crystal  symmetry  system  functional  remark  result
Ag3NSeO3  R3c  (11-20) surface plane  DFT-r2SCAN  -  ionization energy 5.40 eV
Ti5VC5  C2/m  (20-1) surface plane  DFT-r2SCAN  -  surface energy 1.93 J/m²
Nb10C7  C2/m  -  DFT-r2SCAN  -  magnetic moment 0.00 μB per atom
V4C3  Cmmm  -  DFT-r2SCAN  -  density 5.76 g/cm³; energy above competing phases 62 meV/atom; cohesive energy 6.50 eV/atom; states at Fermi level 0.61 per eV per atom
HfZrC  Imma  (110) surface plane  DFT-r2SCAN  -  work function 3.60 eV
Sc6RuTe2  P-62m  (21-30) surface plane  DFT-r2SCAN  -  surface energy 0.91 J/m²
SrCdBi2  I4/mmm  (114) surface plane  DFT-r2SCAN  -  surface energy 0.54 J/m²
LiMgPtSn  F-43m  -  r²SCAN+rVV10  -  bulk modulus 102 GPa
Cu2Ga2TeSe3  C2  -  DFT-HSE06  -  computed band gap 1.31 eV
MgNiMn3O8  R-3m  -  Boltzmann equation in the hybrid HSE06  -  share of the lattice thermal conductivity that is tunnelling between modes at 300 K by the Boltzmann equation in HSE06 2.77 %; mean width of the phonons, as a share of their frequency, in HSE06 at 300 K 1.0 %
Co2N  Pnnm  -  DFT-r2SCAN  -  shear modulus 98 GPa; Young's modulus 252 GPa
YCr(BO3)2  R-3  -  DFT-HSE06  the magnetic order is undecided  magnetic moment 0.00 μB per atom
beta-NaGaO2  -  -  perturbation theory (r²SCAN)  -  electronic permittivity, as AMSET was given it 2.9
Ag2ZnSnTe3Se  Cm  -  r²SCAN+rVV10  -  bulk modulus 48 GPa
AgHgAsO4  Cmcm  -  DFT-r2SCAN  -  computed least direct gap 0.82 eV
LaBO3  Pnma  -  HSE06+D3  -  highest vibration at Γ, without the longitudinal shift, in HSE06 1420 cm⁻¹; share of the strongest infrared line in the strength of all, in HSE06 29 %; strength of the strongest infrared line in HSE06 1176 km/mol per formula unit; strength per volume of all the infrared lines in HSE06 68.00 km/mol per Å³; frequency of the strongest infrared line in HSE06 1308 cm⁻¹